Cs3Mn2Br7 (I4/mmm) / r2SCAN + SOC / orbital moments (spins along c, Mn) 0.013 μB / orbital moments (spins along [1 −1 0], Mn) 0.014 μB
V4Mo3Fe (P4/mmm) / r2SCAN + SOC / orbital moments (spins along c, Fe) 0.047 μB / orbital moments (spins along a, Fe) 0.050 μB
La2Ni15Ag2 (R-3m) / r2SCAN + SOC / orbital moments (spins along c, La) -0.011 μB / orbital moments (spins along a, La) -0.008 μB
FeRh4CuIn2 (P4/mmm) / r2SCAN + SOC / orbital moments (spins along c, Fe) 0.067 μB / orbital moments (spins along c, Rh) 0.023 μB / orbital moments (spins along a, Fe) 0.058 μB / orbital moments (spins along a, Rh) 0.026 μB